Zr3Cu4Ga2 in P-62m by HSE -> formation energy -0.39 eV per atom